Formula & Symmetry & Case & Method & Surface energy [J/m²] \\
\hline
HfOsAs & P-62m, #189 & (10-10) slab, 5.6 Å slab & r²SCAN & 2.03 \\